Formula	Case	Theory	Remark	Mean ICOHP prior to modification of the retained back-bonds to Ge and Si neighbours, for surface Si later bound to 1 newly introduced F [eV]	Average ICOHP per intact back bond to Ge or Si on the modified surface, for surface Si coordinated by 1 added F [eV]
Si0.5Ge0.5(100)-(2×1), with one Cl on each dimer atom, after replacing 3.3 Cl per nm² by F	1.23 nm² cell	r2SCAN+rVV10	from a provisional projection; one random arrangement of the alloy	-5.25	-5.41